Formula & Case & Theory & Remark & Result \\
\hline
initially bare anatase TiO2(001), after adsorbing 1.6 HF per nm² & 1.28 nm² cell & r²SCAN+rVV10 & a rebuilt layer, which a real surface needn't reach; from a provisional projection; the starting surface has a lower form & average Ti-O back-bond ICOHP before surface modification (bonds that stay intact, surface Ti that receives 1 added F) -5.12 eV; post-modification mean ICOHP of surviving back bonds to O at surface Ti bonded to 1 added F -4.78 eV \\
restructured bare (001) surface of monoclinic ZrO$_2$ following uptake of 8.4 HF per nm² & 1.07 nm^2 surface supercell & r²SCAN+rVV10 & a rebuilt layer, which a real surface needn't reach; from a provisional projection & average Zr-O back-bond ICOHP before surface modification (bonds that stay intact, surface Zr that receives 2 added F) -4.97 eV; post-modification mean ICOHP of surviving back bonds to O at surface Zr bonded to 2 added F -3.97 eV \\